C on O's site next to C on O's site in beta-Ga2O3 (space group C2/m) (in its lowest form at each charge) was studied in HSE06 (remark: the supercell may bias an open shell's anisotropy; not checked against measurements), where its sensitivity of the defect formation energy to biaxial tensile strain in the (001) plane, charge state -1, electron chemical potential at the VBM equals -245 meV/% and its strain derivative of the defect formation energy under uniaxial tension along [100], charge state -1, Fermi level at the VBM equals -94 meV/%.

Within r2SCAN, a pair made of an oxygen monovacancy and substitutional carbon on the oxygen site in monoclinic HfO₂ (space group P2₁/c) (lowest-energy configuration for each charge state) (remark: the supercell may bias an open shell's anisotropy; not checked against measurements) is found to have a sensitivity of the defect formation energy to biaxial tensile strain in the (001) plane, charge state -1, electron chemical potential at the VBM of -69 meV/% and a strain derivative of the defect formation energy under uniaxial tension along [100], charge state -1, Fermi level at the VBM of -78 meV/%.

Within DD-r2SCAN, tungsten at an interstitial site in α-Al₂O₃ (lowest-energy configuration for each charge state) (remark: the supercell may bias an open shell's anisotropy; not checked against measurements) is found to have a sensitivity of the defect formation energy to biaxial tensile strain in the (001) plane, charge state +1, electron chemical potential at the VBM of -413 meV/%, a dE_f/dε for uniaxial stress ∥ [100] (ε > 0 in tension, q = +1, EF = E_VBM, min. over orientations) of -162 meV/% and a strain coefficient of the formation energy (tension positive) for uniaxial loading along [100] with free lateral relaxation, most positive over orientations, charge +1, Fermi level at EV of -137 meV/%.

Substitutional iron on the silicon site in alpha-quartz SiO₂ (space group P3₂21) (lowest-energy configuration for each charge state) was studied in HSEsol (remark: the supercell may bias an open shell's anisotropy; not checked against measurements), where its sensitivity of the defect formation energy to biaxial tensile strain in the (001) plane, charge state +1, electron chemical potential at the VBM equals 21 meV/%, its dE_f/dε for uniaxial stress ∥ [100] (ε > 0 in tension, q = +1, EF = E_VBM, min. over orientations) equals 7 meV/% and its strain coefficient of the formation energy (tension positive) for uniaxial loading along [100] with free lateral relaxation, most positive over orientations, charge +1, Fermi level at EV equals 14 meV/%.

Within DD-r2SCAN, substitutional rhenium on the zirconium site in monoclinic ZrO₂ (lowest-energy configuration for each charge state) (remark: the supercell may bias an open shell's anisotropy; not checked against measurements) is found to have a sensitivity of the defect formation energy to biaxial tensile strain in the (001) plane, charge state +2, electron chemical potential at the VBM of 170 meV/% and a strain derivative of the defect formation energy under uniaxial tension along [100], charge state +2, Fermi level at the VBM of 106 meV/%.

Within DD-r2SCAN, a pair made of substitutional tin on the gallium site and substitutional nitrogen on the oxygen site in ZnGaInO₄ (space group P2/m) (no cation disorder, lowest-energy defect geometry at each charge) (remark: the supercell may bias an open shell's anisotropy; not checked against measurements) is found to have a sensitivity of the defect formation energy to biaxial tensile strain in the (001) plane, charge state +1, electron chemical potential at the VBM of 8 meV/% and a strain derivative of the defect formation energy under uniaxial tension along [100], charge state +1, Fermi level at the VBM of -3 meV/%.

A pair made of hydrogen at an interstitial site and substitutional nitrogen on the oxygen site in c-In₂O₃ (lowest-energy configuration for each charge state) was studied in DD-r2SCAN (remark: the pair may not be bound; the supercell may bias an open shell's anisotropy; not checked against measurements), where its minimum dE_f/dε over defect orientations for biaxial tensile strain in the (001) plane, q = +3, EF at the VBM equals -220 meV/%, its upper bound over defect orientations of the formation energy change per unit tensile biaxial strain in the (001) plane, charge +3, Fermi level at VBM equals -64 meV/%, its dE_f/dε for uniaxial stress ∥ [110] (ε > 0 in tension, q = +3, EF = E_VBM, min. over orientations) equals -85 meV/% and its strain coefficient of the formation energy (tension positive) for uniaxial loading along [110] with free lateral relaxation, most positive over orientations, charge +3, Fermi level at EV equals -1 meV/%.

Within DD-r2SCAN, an oxygen monovacancy in cassiterite (SnO₂) (lowest-energy configuration for each charge state) (remark: the supercell may bias an open shell's anisotropy; not checked against measurements) is found to have a sensitivity of the defect formation energy to biaxial tensile strain in the (001) plane, charge state +1, electron chemical potential at the VBM of -3 meV/% and a strain derivative of the defect formation energy under uniaxial tension along [100], charge state +1, Fermi level at the VBM of -1 meV/%.

A pair made of substitutional boron on the silicon site and substitutional boron on the silicon site in beta-Si₃N₄ (lowest-energy configuration for each charge state) was studied in DD-r2SCAN (remark: the supercell may bias an open shell's anisotropy; not checked against measurements), where its sensitivity of the defect formation energy to biaxial tensile strain in the (001) plane, charge state -1, electron chemical potential at the VBM equals 290 meV/%, its dE_f/dε for uniaxial stress ∥ [100] (ε > 0 in tension, q = -1, EF = E_VBM, min. over orientations) equals 78 meV/% and its strain coefficient of the formation energy (tension positive) for uniaxial loading along [100] with free lateral relaxation, most positive over orientations, charge -1, Fermi level at EV equals 94 meV/%.

Substitutional palladium on the magnesium site in MgO (space group Fm3̄m) (lowest-energy configuration for each charge state) was studied in r2SCAN (remark: the supercell may bias an open shell's anisotropy; not checked against measurements), where its strain derivative of the formation energy in charge state 0 under tensile biaxial strain in the (001) plane equals -83 meV/% and its strain derivative of the defect formation energy under uniaxial tension along [110], charge state 0 equals -40 meV/%.